1. Y₃Ni₃Zn₂N₂ [No. 166]: HSE06 calculated energy band gap 0.00 eV